Task: estimate the LDA result for GeGa₂Te₄ (R3̄m).
Answer: electronic density of states near the Fermi level (within about 0.2 eV) 0.528 states/eV per atom